Calculated properties

We ran transition-state theory on ωB97M-V//r2SCAN+rVV10 on bis(ethylcyclopentadienyl)ruthenium adsorbed on a full inhibitor layer of tris(dimethylamino)(methyl)silane (bound by SiMe(NMe2)3 + H* → SiC5H15N2* + C2H7N; 1.4 per nm²) on amorphous SiO2 surface with an OH density of 4.1 nm⁻² (1.45 nm² cell) (remark: not checked against measurements; one patch of a glass that a learned potential made; the slab has a lower form; with estimated vibrations) and found that its Arrhenius activation energy Ea,des for desorption of the intact molecule, T = 250 °C is 0.90 eV, its lg(k_des/s⁻¹), molecular desorption, T = 150 °C is 7.5, its lg(k_des/s⁻¹), molecular desorption, T = 250 °C is 9.5 and its lg(k_des/s⁻¹), molecular desorption, T = 350 °C is 10.9.